Computed values

1. monoclinic ZrO2 (space group P21/c, no. 14), Mn at an interstitial site (Mn_i): DD-RSH-CAM distance from the Mn atom to its nearest neighbour, O (charge -3) 2.05 Å